Calculated properties

formula, symmetry, system, method, remark, result
ScAl, "Pm3̄m, cubic", "vacancy-mediated migration of Au, Sc-site substitutional–vacancy pair, vacancy also on the Sc site", RPBE on r²SCAN geometries, not checked against measurements, solute–vacancy binding enthalpy at 0 K (positive when the pair is bound) 0.13 eV
"otherwise chlorine-covered, 2×1-reconstructed (001) surface of silicon", -, "reaction F* + H* → HF(g) (recombinative desorption) at the two atoms of one dimer (Si-F and Si-H), cell area 2.36 nm²", r²SCAN+rVV10, not checked against measurements, E(separated products) − E(initial state) 3.24 eV; reaction energy excluding product desorption 2.71 eV; desorption energy of the gas-phase product 0.53 eV
α-cristobalite SiO₂ cut along the (101) plane and hydroxylated to 4.9 Q³ Si–OH groups per nm², -, "etch step (*O)SiF3 + ClF3(g) → *OClF2 + SiF4(g) (ClF3 breaking the last Si-O back bond; once the site has reacted with 2 HF), cell area 1.63 nm²", HSE06-D3(BJ)//r²SCAN+rVV10 with a ωB97M-V cluster correction, r2SCAN+rVV10 missed its lab check on barriers; a higher saddle may lie on the way; a lower path may exist; the saddle covers only a later part of the step, "activation energy Ea with respect to the adsorbed reactant state 0.89 eV; TS energy relative to isolated reactants 0.52 eV; overall Ea (max. rise from any state to a later one, incl. desorption) 0.89 eV"
4H-SiC, -, "Moᵢ, 4H polytype, charge +3, spin 3/2, about C3v symmetry, nucleus: C with 4 Si at 1.88 to 2.06 Å and 1 Mo at 2.11 Å, 2.11 Å from the atom with the most spin, mean of 3 alike", r²SCAN on HSE06 geometries, the ground state is unsure, local spin population from Voronoi analysis 0.224 electrons
elementary step H₂* → 2 H* on the Si-terminated (112) surface of tetragonal WSi₂ bearing 9.6 preadsorbed Cl per nm², -, supercell area of 1.24 nm², r²SCAN+rVV10//rev-vdW-DF2, "not checked against measurements; a stray imaginary mode, so a lower structure may lie near; the surface itself rearranges; the layer rearranges into a lower form than its reference; the search may have missed a lower arrangement of the layer; may include a further rebuilding of the surface", ΔrE for separately adsorbed species -0.36 eV
hexagonal GaN, -, "Li_Ga-Liᵢ, charge 0, spin 1/2, about Cs symmetry, nucleus: N with 3 Ga at 1.94 to 1.97 Å and 1 Li at 1.96 Å, with the most spin", r²SCAN on HSE06 geometries, -, ¹⁴N nuclear quadrupole coupling constant 3.02 MHz; local spin population from Voronoi analysis 0.623 electrons
"bare, unpassivated (0001) surface of the α polymorph of Al₂O₃", -, "Se atom (bonded to 2 H, and to Al of the surface) of intact adsorbed H2Se, surface coverage 0.73 nm⁻²", r²SCAN on r²SCAN+rVV10 geometries, "at best metastable, as a reacted form is lower", "Se Bader charge (ground state) -0.04 e; Bader atomic charge q(Se) in the core-hole final state, hole charge counted 0.11 e; change in adsorbate Bader electron population from the ground state to the core-hole state (overestimates electron transfer) 0.22"
reaction Ru(Me-amd)2(CO)2* → Ru(Me-amd)2(CO)* + CO* on Ru(10-15) precovered with 1.8 Me-amd per nm², -, "1.69 nm² cell, Me-amd: N,N'-dimethylacetamidinate", rev-vdW-DF2, this method missed its lab check on clean surfaces' barriers; it binds differently on the clean surface, "change in apparent activation energy relative to the clean surface, both measured from the gas phase 1.68 eV"
monoclinic ZrO2, P21/c, "Al on Zr's site next to interstitial H, charge +1, spin 1/2, about C1 symmetry, nucleus: O with 4 Zr at 2.15 to 2.33 Å, 2.54 Å from the atom with the most spin", r²SCAN on HSE06 geometries, "a lower, rearranged state exists", ¹⁷O quadrupole coupling constant -0.85 MHz; local spin population from Voronoi analysis 0.026 electrons
bare β-Si3N4(0001), -, "reaction Ti(NMe2)4 → Ti(NMe2)3* + NMe2* (dissociative adsorption), cell area 1.50 nm²", RPBE//r²SCAN+rVV10, not checked against measurements; other bonds change too, relative energy of the product (non-interacting reactants taken as zero) -3.28 eV
clean Ir(111) surface, -, "O atom (in C10H9Co2O4; bonded to C; O-C 1.14 Å; one of 2 alike) of reacted dicobalt hexacarbonyl tert-butylacetylene (split into C10H9Co2O4 (on Ir), 2 × CO (on Ir) and H (on Ir)), surface coverage 0.63 nm⁻²", RPBE ΔSCF on r²SCAN+rVV10 geometries, "its lab check passed, but had no case like this; other products may be lower; a charge-transfer final state, so the main line may lie higher", "O 1s BE (vs. EF, one-point calibration to experiment) 532.23 eV"
a free-standing (011) film of 8 cation layers cut from monoclinic (P21/c) HfO2, -, with 1 × (3 O replaced by 2 N) on each face per 37 Å² cell, one-shot HSE06 on r²SCAN+rVV10 orbitals and geometries, not checked against measurements; the k-mesh can miss a band edge, electron affinity E_vac − EC (avg. of both sides) 1.32 eV
"layered hexagonal phase of AlN containing beryllium at 8.33% and silicon at 8.33% of the cation sites, constrained to stay flat", -, "σ = 0, single SQS configuration, Al₄₀Be₄Si₄N₄₈", DFT-r2SCAN, not checked against measurements, energy referenced to the wurtzite polymorph 250.6 meV per formula unit
substitutional CO on the S site in freestanding single-layer 1T-HfS₂, -, -, rev-vdW-DF2, the same atoms are lower as another defect; one charge is never the lowest in HSE06 (negative U); such values missed their lab check, (0/+) CTL above the VBM 0.36 eV; (0/+) CTL below the CBM 0.86 eV; (+1/0) transition level referenced to vacuum -6.16 eV
diffusion of the pair of substitutional Cl and a vacancy on Co sites along the Σ11 (113)[1-10] symmetric tilt grain boundary in fluorite CoSi2, -, -, RPBE, not checked against measurements, segregation energy relative to the same defect in bulk CoSi₂ (negative = favourable) -2.14 eV
ordered Hf₀.₅Zr₀.₅O₂, "Pc, monoclinic", "Mg_Hf-W_Hf, polar orthorhombic phase, Hf and Zr in alternate (001) planes, charge -1, spin 1/2, about C1 symmetry, nucleus: Mg with 6 O at 2.07 to 2.26 Å, part of the defect, 3.64 Å from the atom with the most spin", DD-PBE0 on HSE06 geometries, -, local spin population from Voronoi analysis 0.000 electrons
amorphous indium zinc oxide with an atomic In:Zn ratio of 1:3, -, "Zn atom (bonded to 4 O and 1 H; to 4 O without the defect; 1.97 Å from the defect) at an O vacancy holding one H (charge +1; as H on metal; the missing O was bonded to 4 Zn; nearest metals Zn at 1.9 Å, Zn at 2.0 Å, Zn at 2.0 Å, Zn at 3.0 Å and Zn at 3.5 Å)", DFT-r2SCAN, "not checked against measurements; a learned potential made the glass; without the cell's charged background, about 0.2 eV higher per unit of positive charge; with the core hole its sign may differ", Zn 1s XPS binding energy shift (initial-state approximation) referenced to the mean of all Zn sites in the defect-free film 0.56 eV; change in the atom's initial-state Zn 1s binding energy on introducing the defect 0.72 eV
"amorphous multicomponent oxide with In, Ga and Zn cations in a mole ratio of 3:1:1", -, "O atom (bonded to 2 In and 1 Zn; to 3 In and 1 Zn without the defect; 1.72 Å from the defect) at an O vacancy (charge +2; the missing O was bonded to 2 In, 1 Ga and 1 Zn; nearest metals Zn at 2.3 Å, In at 2.5 Å, In at 2.7 Å, Ga at 2.9 Å and In at 3.1 Å)", DFT-r2SCAN, "such values missed their lab check; a learned potential made the glass; the sign means little, as η is near 1", ¹⁷O quadrupolar coupling constant C_Q 2.79 MHz; EFG asymmetry parameter η 0.95
wurtzite GaN with 16.7% Ca and 16.7% Zr on the cation sublattice, -, "(0001) film, equibiaxial strain +2%, one SQS realization, cell contents Ga₃₂Ca₈Zr₈N₄₈", HSE06 on r²SCAN+rVV10 geometries, this method missed its lab check, theoretical Eg (counting any defect levels) 2.41 eV
adsorbate-free GaAs(110), -, "etch step (*AsH)(*Br)2GaBr → the surface without it + GaBr3(g) (GaBr3 leaving; once the site has reacted with 3 HBr), cell area 1.35 nm²", r²SCAN+rVV10, -, "dipole moment change Δμz per cell (z pointing out of the surface, after minus before the step, any volatile product removed) 0.33 e Å"
the reaction SiH3N(C(CH3)(NCH(CH3)2))(CH(CH3)2)* → iPr-amd* + SiH3* on Co/Si-terminated CoSi(100), -, "iPr-amd: N,N'-diisopropylacetamidinate", harmonic transition-state theory on optB88-vdW//rev-vdW-DF2, "the same calculation in rev-vdW-DF2 missed its lab check on barriers; a lower, chelated state may have been missed; a lower path, on which other bonds change too, may exist; it probably has a faster way to split", lg(k_fwd/s⁻¹) at 200 °C -4.2; lg(k_fwd/s⁻¹) at 300 °C -1.3; lg(k_fwd/s⁻¹) at 400 °C 0.7
"Pt(111)-(2×2)-O (θ = 1/4, fcc sites)", -, "O atom (in C2H3O; bonded to C, and to Pt of the surface) of reacted acetic acid (split into C2H3O (on O and Pt) and OH (on Pt)), surface coverage 0.94 nm⁻²", RPBE ΔSCF on r²SCAN+rVV10 geometries, other products may be lower, "O 1s BE (vs. EF, one-point calibration to experiment) 530.86 eV"
amorphous Ga-Zn oxide (Ga:Zn = 1:5), -, "O atom (bonded to 4 Zn; 3.15 Å from the defect) at an O vacancy holding one H (charge -1; as H on metal; the missing O was bonded to 4 Zn; nearest metals Zn at 1.6 Å, Zn at 1.8 Å, Zn at 2.1 Å, Zn at 2.3 Å and Zn at 3.1 Å)", LAK on r²SCAN geometries, "such values missed their lab check; a learned potential made the glass; it may ionize in a larger cell; metals trap two of the electrons, and in HSE06 such forms are almost never as stable as charge +1", ¹⁷O quadrupolar coupling constant C_Q -2.44 MHz
"amorphous Si₂N₂O terminated with 1.7 NH₂, 3.4 OH and 3.4 NH per nm²", -, "I atom (bonded to Hf) of intact adsorbed HfI4, surface coverage 0.85 nm⁻²", HSE06 ΔSCF on r²SCAN+rVV10 geometries, "its lab check passed, but had no case like this; one small patch, and a learned potential made the glass; the surface is metastable, as it has a lower form; a bond of the surface opens", "I 3d5/2 BE (vs. E_vac of the adsorbate-free surface, one-point calibration to experiment) 623.10 eV"